crystal, symmetry, theory, incompressibility [GPa]
GaAlNP, No. 160, PET-MAD-S 1.6 (machine-learned potential), 110
Sc8InGaAl2N12, No. 2, DFT (PBE), 200
PtNiGeSi, P4mm, DFT (PBEsol), 176
Zr3NbB8, No. 191, DFT (PBE), 250
ordered Mg0.5Zn0.5Se, No. 186, MACE-MPA-0 (machine-learned potential), 50
Hg2ZnTe3, No. 44, PET-OMat-S (machine-learned potential), 35
InGaAl4N6, No. 8, r2SCAN meta-GGA, 194
ordered W0.5Mo0.5Ge0.5Si1.5, No. 38, DFT (PBE), 200
ordered PbGe0.5Si1.5C3, No. 157, MACE-MPA-0 (machine-learned potential), 182
MgCdZnO3, No. 8, SevenNet-l3i5 (machine-learned potential), 109
InAlS3, No. 161, PET-OMat-S (machine-learned potential), 80
ordered InP0.75Sb0.25, No. 215, DFT-LDA, 62
BiSbSeTe2, No. 6, PET-OMat-S+D3(BJ) (machine-learned potential), 34
Ti2NbVO8, No. 1, PET-OMat-S (machine-learned potential), 160
orthorhombic Cd2SnO4, -, MACE-MPA-0 (machine-learned potential), 136
La3Sc, No. 221, r2SCAN meta-GGA, 31
ordered In0.5AlGa0.5O3, No. 146, DFT (PBE), 191
PbSnSSe, No. 25, DFT (PBE), 40
Cd2Hg2ZnTe5, R3m, MACE-MPA-0 (machine-learned potential), 36
Ga5AlP3As3, No. 6, GFN1-xTB (tight binding), 63
ZrNb3Si2C6, No. 156, PET-OMat-S (machine-learned potential), 176
ordered ZnSe0.25S0.75, No. 215, MACE-MPA-0 (machine-learned potential), 67
AuCuSn2, No. 44, PET-OMat-S (machine-learned potential), 75
In2GaAsSb2, No. 44, MACE-MPA-0 (machine-learned potential), 44
In2PN, No. 115, r2SCAN meta-GGA, 94
LaGe2TaO8, No. 119, SevenNet-l3i5 (machine-learned potential), 162
Sb2Se2S, No. 62, MACE-MPA-0+D3(BJ) (machine-learned potential), 26
Ni2Cu3, No. 12, EAM (force field), 130
MnFeCo, No. 156, PET-OMat-S (machine-learned potential), 190
In3Al3P3SbAs2, No. 157, DFT (PBE), 58
ordered Mg0.125Cd0.5Zn0.375O, No. 6, SevenNet-l3i5 (machine-learned potential), 109
YSc2AlN4, No. 10, r2SCAN meta-GGA, 201